Within PBEsol, Ga6N5P (Cm) is found to have a G_H of 87.05 GPa, a Hill-averaged Young's modulus of 220.6 GPa, a VRH Poisson's ratio of 0.267 and a Vickers hardness H_V from an empirical formula of 13.14 GPa.
TaMoSe2Te2 (P3m1) (under +1.2% of biaxial strain in the (0001) plane) was studied in r2SCAN, where its DOS within ~0.4 eV of E_F equals 0.376 states/eV per atom.
Within PET-OMat-S (machine-learned potential), Ti3Cr2N5 (C2/m) is found to have a G_H of 115.0 GPa, a Hill-averaged Young's modulus of 294.9 GPa, a VRH Poisson's ratio of 0.282, a polycrystalline P-wave velocity of 8.152 km s⁻¹, a polycrystalline transverse sound velocity of 4.489 km s⁻¹ and a Debye temperature (elastic) of 709.8 K.
half-Heusler LiNZn(110) (10.3 Å thick film) was studied in PBEsol, where its ionization potential equals 3.74 eV.
The (100) surface of MgZn5O6 (C2) (4.8 Å film) was studied in PBEsol, where its mean nearest-neighbour distance equals 1.885 angstrom, its geometric slab thickness excluding atomic radii equals 3.273 angstrom and its shortest interatomic distance equals 1.851 angstrom.
AsIn3PSb(010) (#44) (8.9 Å thick film) was studied in PBE+D3(BJ), where its E_vac − E_CBM equals 4.05 eV.
Within PBE, a film, in (001) orientation, of CZr (thickness t ≈ 9 Å) is found to have a calculated E_g of 0.00 eV.
A neutral O vacancy (next to 4 Ga) in α-Ga4GeO8 (calculated in a cell of 26 atoms) was studied in PBEsol, where its mean outward relaxation of the nearest neighbours around the defect equals -0.066 angstrom and its largest displacement magnitude among host-lattice atoms equals 0.455 angstrom.
C14 Cr2Hf(10-10) (4.3 Å thick film) was studied in r2SCAN, where its mean nearest-neighbour distance equals 2.402 angstrom, its geometric slab thickness excluding atomic radii equals 2.887 angstrom and its shortest interatomic distance equals 2.163 angstrom.
Within r2SCAN, AgAu3Pd2(100) (#12) (6.9 Å thick film) is found to have a mean nearest-neighbour distance of 2.820 angstrom, a geometric slab thickness excluding atomic radii of 4.803 angstrom and a shortest interatomic distance of 2.783 angstrom.
Within PBE0+D3(BJ), ordered Hg0.5Zn0.5O(11-20) (#156) (6.8 Å thick film) is found to have an E_vac − E_CBM of 4.36 eV.
A free-standing 2D crystal of ordered InSe0.5S0.5 (#160) (4-layer stack) was studied in PBE0@PBE, where its calculated E_g^dir equals 1.952 eV.
Li2SO (P63mc) was studied in B3LYP, where its calculated E_g equals 1.75 eV.
Within rev-vdW-DF2, 2H-MoTe2 (P63/mmc) is found to have an electron effective mass of 0.50 m_0.
A free-standing 2D crystal of InTe (#194) (1 monolayer) was studied in PBE+D3(BJ) (remark: doubtful), where its electron effective mass equals 0.15 m_0.
Within PBE+D3(BJ), S4Se2Sn2Zr (#156) is found to have a unit-cell parameter a of 3.699 angstrom and a c-axis length of 17.52 angstrom.